| Crystal | Symmetry | Method | Result |
|---|---|---|---|
| tetragonal Mg3ZnO4 | P4/mmm, tetragonal | PBE0 | computed smallest direct gap 6.412 eV |
| tetragonal ZnS3 | P-4m2, tetragonal | PET-OMat-S (machine-learned potential) | ΔH_f 0.00 eV/atom |